Computed values

1. Sn₃CGe₂ (#156): PET-MAD-S 1.6 (machine-learned potential) volume 24.3 Å³ per atom
2. Mg₂CdZnTe₄ (#6): DFT-PBE theoretical widest gap near the Fermi level 1.304 eV, theoretical gap between filled and empty levels 1.304 eV
3. Ga₂TeSe (#160): PBEsol+D3 energy of formation -0.42 eV per atom
4. AgCuIn₄ (#97), neutral point defect Va_Cu, calculated in a cell of 24 atoms: r2SCAN+D3(BJ) density of states within about 0.4 eV of the Fermi level 0.387 states/eV per atom
5. Li₅Cl₃Br₂ (#166): DFT (LDA) volume 16.7 Å³ per atom
6. Co2Ge (Pnma): DFT-PBE net moment 0.42 μB per atom
7. zirconium pentatelluride, neutral point defect Va_Zr in a sheet, 36-atom supercell, Zr-rich conditions: DFT (r2SCAN) (remark: doubtful: it includes the strain energy of another functional's geometry) defect formation energy 5.24 eV
8. (100) TaVN₂ surface (#44), 4.3-Å-thick slab: r2SCAN+rVV10 work function 4.14 eV
9. (110) ZB gallium(III) arsenide surface, 12.1-Å-thick slab: vdW-DF-C09 theoretical band gap 0.96 eV [experiment: bulk GaAs (sphalerite, F-43m): band gap 1.42 eV (298 K)]
10. 4H(b)-tantalum diselenide: PET-OMat-S (machine-learned potential) (remark: doubtful: it includes the strain energy of another functional's geometry) energy of formation -0.78 eV per atom
11. hexagonal cesium magnesium trichloride (#194): DFT-PBE volume 30.2 Å³ per atom
12. (100) VTaO₄ surface (#65), 13.2-Å-thick slab: DFT (r2SCAN) density of states within about 0.2 eV of the Fermi level 0.333 states/eV per atom, spin polarisation near the Fermi level 91.22 %, largest spin moment on one atom 1.984 μB